We ran r2SCAN meta-GGA on tetragonal Pt (space group I4/mmm, no. 139) and found that its DOS near EF (about ±0.4 eV) is 1.041 states/eV per atom.
When hexagonal CuGeSc (space group P-62m, no. 189) is calculated with HSE06 hybrid DFT, the DOS near EF (about ±0.4 eV) is 0.122 states/eV per atom.
We ran MS-B86bl on HfFePd6 (space group P63/mmc) and found that its DOS near EF (about ±0.4 eV) is 0.563 states/eV per atom, its spin polarisation of the electronic states near the Fermi level is -21.06 % and its largest local spin magnetic moment μ_spin is 3.536 Bohr magnetons.
We ran HSEsol on the F(O) defect in monoclinic C2OZr3 (space group C2/m, no. 12) (substituted fraction x = 1/6) and found that its DOS near EF (about ±0.4 eV) is 0.215 states/eV per atom.
When the Ag(Cu) defect (site 2 of 2) in tetragonal Cu3SbTe4 (space group I-42m, no. 121) (substituted fraction x = 1/12) is calculated with r2SCAN meta-GGA, the DOS near EF (about ±0.4 eV) is 0.367 states/eV per atom.
We ran BEEF-vdW on the (110) surface of TiFe2In (space group P4/mmm) (4.2 Å film) (remark: doubtful) and found that its total magnetic moment per atom is 0.7 Bohr magnetons per atom.
We ran PET-MAD-S 1.6 (machine-learned potential) on a neutral Be vacancy (10-fold site) in Be17Ta2 (space group R-3m) (38-atom cell, Ta-rich) and found that its E_f is 1.3 eV.
We ran rev-vdW-DF2 on the Cd(In) defect in tetragonal InMg2Nb (space group P4/mmm, no. 123) (substituted fraction x = 1/8) and found that its DOS near EF (about ±0.4 eV) is 0.389 states/eV per atom.